Computed values

Q: What does r2SCAN+rVV10 give for a surface Si atom (bonded to 3 Co and Si, and to Co of the adsorbate; 0.1 Å above the adsorbate-free surface's top heavy atom) beside reacted Co(CO)3(NO) (split into C2CoNO3 (on Co and Si) and CO (on Co)) on bare CoSi2(111), ending in a Si-Co-Si trilayer (coverage 0.91 per nm²) (remark: other products may be lower)?
A: The shortest bond length Si-Co is 2.22 Å, the longest bond length Si-Co is 2.32 Å, the bond length Si-Si is 2.55 Å and the bond length Si-Co (to the adsorbate) is 2.55 Å.